1. amorphous In-Zn-O with In:Zn = 2:1, In atom (bonded to 5 O; 3.07 Å from the defect) at interstitial H (charge -1; as H on metal; nearest metals Zn at 1.6 Å, Zn at 1.8 Å, Zn at 2.9 Å, In at 2.9 Å and In at 3.1 Å): DFT (r2SCAN) (remark: such values missed their lab check, which had only other elements; a learned potential made the glass; usually not the lowest form at this charge) QCC C_Q for In-115 -238 MHz, η (EFG) 0.48
2. amorphous In-Ga-Zn-O (In:Ga:Zn = 3:1:1), In atom (bonded to 5 O; to 6 O without the defect; 2.58 Å from the defect) at interstitial H (charge -1; as a hydroxyl; nearest metals Zn at 2.4 Å, In at 2.6 Å, Ga at 2.6 Å, In at 2.7 Å and In at 2.9 Å): LAK on r2SCAN geometries (remark: such values missed their lab check, which had only other elements; a learned potential made the glass; metals trap two of the electrons, and in HSE06 such forms are almost never as stable as charge +1; includes a lasting rearrangement of the glass) QCC C_Q for In-115 185 MHz
3. amorphous In-Zn oxide (In:Zn = 5:1), In atom (bonded to 5 O; to 6 O without the defect; 2.23 Å from the defect) at an O vacancy (charge +2; the missing O was bonded to 4 In; nearest metals In at 2.2 Å, In at 2.2 Å, In at 2.4 Å, In at 2.4 Å and In at 3.0 Å): HSE06 on r2SCAN geometries (remark: such values missed their lab check, which had only other elements; a learned potential made the glass) QCC C_Q for In-115 -279 MHz
4. amorphous In-Ga-O with In:Ga = 2:1, In atom (bonded to 5 O; to 6 O without the defect; 2.58 Å from the defect) at an O vacancy holding one H (charge +1; as H on metal; the missing O was bonded to 2 In and 1 Ga; nearest metals Ga at 1.9 Å, In at 2.3 Å, In at 2.6 Å, In at 3.2 Å and In at 3.4 Å): HSE06 on r2SCAN geometries (remark: such values missed their lab check, which had only other elements; a learned potential made the glass; the sign means little, as η is near 1) QCC C_Q for In-115 207 MHz